formula & space group & system & theory & result \\
\hline
epsilon-Cu3Sn & Pmmn, #59 & - & r2SCAN with the coupling to phonons & electronic specific heat coefficient γ calculated with r2SCAN 3.03 mJ/(mol K²) \\
barium bismuth nitride Ba3BiN & R-3m, #166 & - & HSE & calculated smallest direct band-gap energy Eg,dir 1.37 eV \\
LaZnSbO & P4/nmm, #129 & temperature: 300 & r²SCAN & four-phonon scattering rate of heat-carrying phonons normalized to their total rate at room temperature (Boltzmann equation, r2SCAN functional) 12.0 %; Λ50 at room temperature (phonon BTE, r2SCAN) 16.1 nm \\
sodium magnesium manganese fluoride Na2MgMnF6 & R3, #146 & - & r2SCAN+U, with HSE06's ε∞ & highest zone-centre vibrational frequency including the LO shift 550 cm^-1; polar coupling factor 1/ε(∞) − 1/ε(0) 0.351 \\